hexagonal GaN, Li-Fe pair (Li_i–Fe_Ga), charge +1, spin 5/2, about Cs symmetry, nucleus: Li with 3 N at 1.93 to 1.94 Å and 6 Ga at 2.31 to 2.40 Å, part of the defect, 3.92 Å from the atom with the most spin
functional: PBEsol on HSE06 geometries
isotropic ⁷Li hyperfine coupling a: 1.65 MHz
axial ⁷Li hyperfine coupling b (A∥ = a + 2b): 0.64 MHz
quadrupole coupling eQVzz/h of ⁷Li: -0.17 MHz
net spin on the atom (in its Voronoi cell): 0.015 electrons

B4 OZn, N-Li pair (NO–LiZn), charge -1, spin 1/2, about C3v symmetry, nucleus: Li with 3 O at 1.92 Å and 1 N at 2.32 Å, part of the defect, 2.32 Å from the atom with the most spin
functional: r2SCAN on HSE06 geometries
isotropic ⁷Li hyperfine coupling a: 5.70 MHz
axial ⁷Li hyperfine coupling b (A∥ = a + 2b): 3.25 MHz
quadrupole coupling eQVzz/h of ⁷Li: -0.29 MHz
net spin on the atom (in its Voronoi cell): 0.036 electrons

diamond cubic Si, Li-Au pair (Li_i–Au_Si), charge +1, spin 3/2, about C3v symmetry, nucleus: Li with 9 Si at 2.45 to 2.77 Å and 1 Au at 2.47 Å, part of the defect, 2.47 Å from the atom with the most spin
functional: PBEsol on HSE06 geometries
remark: the ground state is unsure
isotropic ⁷Li hyperfine coupling a: 3.64 MHz
axial ⁷Li hyperfine coupling b (A∥ = a + 2b): 0.36 MHz
quadrupole coupling eQVzz/h of ⁷Li: 0.10 MHz
net spin on the atom (in its Voronoi cell): 0.059 electrons

MgO in Fm-3m, Li on Mg's site next to Li on Mg's site, charge -1, spin 1/2, about C2v symmetry, nucleus: Li with 5 O at 2.02 to 2.19 Å, part of the defect, 2.33 Å from the atom with the most spin, mean of 2 alike
functional: DD-PBE0 on HSE06 geometries
remark: HSE06, which gave the structure, may spread the hole too far
isotropic ⁷Li hyperfine coupling a: -3.19 MHz
axial ⁷Li hyperfine coupling b (A∥ = a + 2b): 2.08 MHz
quadrupole coupling eQVzz/h of ⁷Li: -0.07 MHz
net spin on the atom (in its Voronoi cell): 0.000 electrons